DFT results

PBEsol ΔSCF on r2SCAN+rVV10 geometries gives a surface In atom (bonded to 3 P, and to Cl of the adsorbate; 0.3 Å below the adsorbate-free surface's top heavy atom) beside reacted SiHCl3 (split into Cl2HSi (on P) and Cl (on In)) on clean InP(110) surface (at a coverage of 0.68/nm²) (remark: its lab check passed, but had no case like this; other products may be lower) a binding energy offset of the indium 3d5/2 photoemission peak from the substrate's own peak of 0.09 eV.